First-principles data

Crystal	Symmetry	Case	Functional	Remark	Substitution energy [eV]
Ge$_{2}$O$_{8}$SiSn	#12	point defect Ga$_\text{Sn}$, 1/4 substitution	PBEsol	-	0.62
GeSi$_{7}$	#6	point defect As$_\text{Si}$ (site 1 of 7), 1/28 substitution	LAK	doubtful: it includes the strain energy of another functional's geometry	0.75
Pb$_{3}$SnTe$_{4}$	#123	point defect Au$_\text{Pb}$ (site 2 of 2), 1/12 substitution	PBEsol	-	1.50
SSb$_{2}$SeTe	#2	point defect P$_\text{S}$, 1/6 substitution	PW91	doubtful: it includes the strain energy of another functional's geometry	1.23
In$_{6}$P$_{5}$Sb	#1	point defect Si$_\text{P}$ (site 4 of 5), 1/15 substitution	r2SCAN	doubtful: it includes the strain energy of another functional's geometry	1.71
In2GaAlSb4	P1	Ge substituting for Ga, 1 in 4	r2SCAN	doubtful	1.21
Pt2GeSi	Pmc21	Ga substituting for Ge, 1 in 8	SevenNet-l3i5 (machine-learned potential)	-	-0.41
Mg$_{2}$SSe	#12	point defect P$_\text{S}$, biaxial ε$_{∥}$ = -2.4% in (11$\bar{2}$0) ({110} in cubic indices), 1/9 substitution	PET-OMat-S (machine-learned potential)	-	2.31